formula, symmetry, case, method, remark, result
ZnInGaO4, R3m, "point defect Zr_Ga, ordered approximant, net defect charge +1 e, 1×10²⁶ defects/m³, e-ph scattering omitted", r2SCAN + T-matrix and Boltzmann transport, "this method missed its lab check on dopants that give free carriers; the defect's scattering is probably a little low; the real, disordered material conducts heat much less well", mean phonon relaxation rate due to defect scattering at 0.5 THz 0.0049 ns⁻¹; mean phonon relaxation rate due to defect scattering at 1 THz 0.086 ns⁻¹; mean phonon relaxation rate due to defect scattering at 1.5 THz 0.51 ns⁻¹; mean phonon relaxation rate due to defect scattering at 2 THz 2.1 ns⁻¹; mean phonon relaxation rate due to defect scattering at 3 THz 40 ns⁻¹; mean phonon relaxation rate due to defect scattering at 4 THz 31 ns⁻¹
diamond (C), -, "point defect Ag_C, charge state 0, 3 unpaired spins, defect concentration 1e20 cm⁻³", HSE06 (partly with r2SCAN force constants) + T-matrix and Boltzmann transport, "the same calculation in r2SCAN missed its lab check; leaves out scattering by the defect's spin or reorientation; from a small supercell, whose images affect the defect strongly", mean phonon relaxation rate due to defect scattering at 4 THz 16 ns⁻¹; mean phonon relaxation rate due to defect scattering at 6 THz 380 ns⁻¹; mean phonon relaxation rate due to defect scattering at 8 THz 42 ns⁻¹; mean phonon relaxation rate due to defect scattering at 12 THz 45 ns⁻¹; mean phonon relaxation rate due to defect scattering at 16 THz 100 ns⁻¹; mean phonon relaxation rate due to defect scattering at 24 THz 110 ns⁻¹
3C-SiC, -, "point defect Be_Si, q = -1, 1 unpaired spin, defect density 1e20 cm⁻³, without phonon-carrier scattering", r2SCAN + T-matrix and Boltzmann transport, this method missed its lab check on dopants that give free carriers; the defect's scattering is probably a little low; leaves out scattering by the defect's spin or reorientation, mean phonon relaxation rate due to defect scattering at 2 THz 0.22 ns⁻¹; mean phonon relaxation rate due to defect scattering at 3 THz 1.2 ns⁻¹; mean phonon relaxation rate due to defect scattering at 4 THz 3.9 ns⁻¹; mean phonon relaxation rate due to defect scattering at 6 THz 24 ns⁻¹; mean phonon relaxation rate due to defect scattering at 8 THz 67 ns⁻¹; mean phonon relaxation rate due to defect scattering at 12 THz 100 ns⁻¹
wurtzite GaN, P63mc, "interstitial O, charge -2, no free-carrier scattering, 1e20 defects/cm³", HSE06 (partly with r2SCAN force constants) + T-matrix and Boltzmann transport, the same calculation in r2SCAN missed its lab check on dopants that give free carriers; the defect's scattering is probably a little low, mean phonon relaxation rate due to defect scattering at 1 THz 0.23 ns⁻¹; mean phonon relaxation rate due to defect scattering at 1.5 THz 1.2 ns⁻¹; mean phonon relaxation rate due to defect scattering at 2 THz 4.4 ns⁻¹; mean phonon relaxation rate due to defect scattering at 3 THz 42 ns⁻¹; mean phonon relaxation rate due to defect scattering at 4 THz 98 ns⁻¹; mean phonon relaxation rate due to defect scattering at 6 THz 77 ns⁻¹
wurtzite AlN, P63mc, "point defect W_Al, defect charge +3, concentration 1e20 cm⁻³, carrier-phonon scattering not included", HSE06 (partly with r2SCAN force constants) + T-matrix and Boltzmann transport, the same calculation in r2SCAN missed its lab check on dopants that give free carriers; the defect's scattering is probably a little low, mean phonon relaxation rate due to defect scattering at 2 THz 8.0 ns⁻¹; mean phonon relaxation rate due to defect scattering at 3 THz 140 ns⁻¹; mean phonon relaxation rate due to defect scattering at 4 THz 440 ns⁻¹; mean phonon relaxation rate due to defect scattering at 6 THz 140 ns⁻¹; mean phonon relaxation rate due to defect scattering at 8 THz 150 ns⁻¹; mean phonon relaxation rate due to defect scattering at 12 THz 200 ns⁻¹
zincblende BP, F-43m, "point defect In_B, electrically neutral, 1x10^20 defects/cc", HSE06 (partly with r2SCAN force constants) + T-matrix and Boltzmann transport, "the same calculation in r2SCAN missed its lab check; from a small supercell, whose images affect the defect strongly", mean phonon relaxation rate due to defect scattering at 1.5 THz 0.62 ns⁻¹; mean phonon relaxation rate due to defect scattering at 2 THz 2.9 ns⁻¹; mean phonon relaxation rate due to defect scattering at 3 THz 140 ns⁻¹; mean phonon relaxation rate due to defect scattering at 4 THz 200 ns⁻¹; mean phonon relaxation rate due to defect scattering at 6 THz 60 ns⁻¹; mean phonon relaxation rate due to defect scattering at 8 THz 120 ns⁻¹
zincblende BN, -, "point defect F_N, defect charge +2, concentration 1e20 cm⁻³, carrier-phonon scattering not included", r2SCAN + T-matrix and Boltzmann transport, this method missed its lab check on dopants that give free carriers; the defect's scattering is probably a little low, mean phonon relaxation rate due to defect scattering at 3 THz 0.59 ns⁻¹; mean phonon relaxation rate due to defect scattering at 4 THz 2.7 ns⁻¹; mean phonon relaxation rate due to defect scattering at 6 THz 170 ns⁻¹; mean phonon relaxation rate due to defect scattering at 8 THz 55 ns⁻¹; mean phonon relaxation rate due to defect scattering at 12 THz 42 ns⁻¹; mean phonon relaxation rate due to defect scattering at 16 THz 100 ns⁻¹
monoclinic Ga2O3, -, "point defect Pt_Ga, octahedral Ga position, defect charge +1, N_defect = 1 x 10^20 cm^-3, carrier scattering of phonons omitted", HSE06 (partly with r2SCAN force constants) + T-matrix and Boltzmann transport, the same calculation in r2SCAN missed its lab check on dopants that give free carriers; the defect's scattering is probably a little low; the longest shear waves are probably too slow, mean phonon relaxation rate due to defect scattering at 1 THz 0.36 ns⁻¹
zincblende BAs, -, "point defect N_As, defect charge -1, spin moment 1 μB, off-site N configuration, n_def = 1×10²⁰ cm⁻³, scattering by free carriers excluded", r2SCAN + T-matrix and Boltzmann transport, this method missed its lab check on dopants that give free carriers; leaves out scattering by the defect's spin or reorientation, mean phonon relaxation rate due to defect scattering at 1.5 THz 0.50 ns⁻¹; mean phonon relaxation rate due to defect scattering at 2 THz 1.6 ns⁻¹; mean phonon relaxation rate due to defect scattering at 3 THz 9.2 ns⁻¹; mean phonon relaxation rate due to defect scattering at 4 THz 38 ns⁻¹; mean phonon relaxation rate due to defect scattering at 6 THz 66 ns⁻¹; mean phonon relaxation rate due to defect scattering at 8 THz 79 ns⁻¹
zincblende AlAs, F-43m, "point defect Co_Al, q = -1, S = 3/2, without phonon–carrier scattering, n_def = 1×10²⁰ cm⁻³", PBEsol (partly with r2SCAN force constants) + T-matrix and Boltzmann transport, the same calculation in r2SCAN missed its lab check on dopants that give free carriers; the defect's scattering is probably a little low; leaves out scattering by the defect's spin or reorientation, mean phonon relaxation rate due to defect scattering at 0.5 THz 0.0084 ns⁻¹; mean phonon relaxation rate due to defect scattering at 1 THz 0.17 ns⁻¹; mean phonon relaxation rate due to defect scattering at 1.5 THz 1.1 ns⁻¹; mean phonon relaxation rate due to defect scattering at 2 THz 5.7 ns⁻¹; mean phonon relaxation rate due to defect scattering at 3 THz 25 ns⁻¹; mean phonon relaxation rate due to defect scattering at 4 THz 30 ns⁻¹
c-Si, -, "point defect Ni_Si, electrically neutral, 1x10^20 defects/cc", r2SCAN + T-matrix and Boltzmann transport, "this method missed its lab check; the change in the bonds probably reaches beyond the atoms calculated; rough, as its electronic state depends on the k-points; rough, as an atom is too loosely held to be harmonic", mean phonon relaxation rate due to defect scattering at 1 THz 140 ns⁻¹; mean phonon relaxation rate due to defect scattering at 1.5 THz 210 ns⁻¹; mean phonon relaxation rate due to defect scattering at 2 THz 69 ns⁻¹; mean phonon relaxation rate due to defect scattering at 3 THz 170 ns⁻¹; mean phonon relaxation rate due to defect scattering at 4 THz 160 ns⁻¹; mean phonon relaxation rate due to defect scattering at 6 THz 130 ns⁻¹
beta-Si3N4, -, "point defect Hf_Si, electrically neutral, 1x10^20 defects/cc", r2SCAN + T-matrix and Boltzmann transport, this method missed its lab check; this method makes the pure crystal's conductivity far too high, mean phonon relaxation rate due to defect scattering at 2 THz 17 ns⁻¹; mean phonon relaxation rate due to defect scattering at 3 THz 500 ns⁻¹; mean phonon relaxation rate due to defect scattering at 4 THz 420 ns⁻¹; mean phonon relaxation rate due to defect scattering at 6 THz 120 ns⁻¹; mean phonon relaxation rate due to defect scattering at 8 THz 150 ns⁻¹; mean phonon relaxation rate due to defect scattering at 12 THz 130 ns⁻¹